Computed values

## Tm3N2 in P-3m1
r2SCAN+rVV10 results
ΔEf: -1.74 eV atom⁻¹